Simulation summary

trigonal TiNbCAs (11-20) in P-3m1, 6.5 Å film / PET-MAD-S 1.6 (machine-learned potential) / E_surf: 2.4 J m-2